DFT results

crystal & space group & functional & remark & highest Γ-point phonon frequency [1/cm] \\
\hline
SrLiSeF & P4/nmm & PET-MAD-S 1.6 (machine-learned potential) & without LO-TO splitting & 418 \\
WPd & P4/nmm & PBEsol & without LO-TO splitting & 192 \\
Cr₆CoAl & P4/mmm & SevenNet-l3i5 (machine-learned potential) & without LO-TO splitting & 319 \\
Gd₂Au₂In & P4/mbm & PBEsol & without LO-TO splitting & 141 \\
CoInAl₄ & Pm & MACE-MPA-0 (machine-learned potential) & without LO-TO splitting & 337 \\
RhNi₂Cu₂Al₅ & P4mm & PET-OMat-S (machine-learned potential) & without LO-TO splitting & 372 \\
ScAl2Ga2N5 & I-4m2 & MACE-MPA-0+D3(BJ) (machine-learned potential) & without LO-TO splitting & 786 \\
MgLi₂SiS₄ & I-42m & PET-OMat-S (machine-learned potential) & without LO-TO splitting & 511 \\